{"formula": "RuCoNiSi6", "sg": "P3m1", "xc": "DFT (r2SCAN)", "calculated band gap [eV]": 0.00}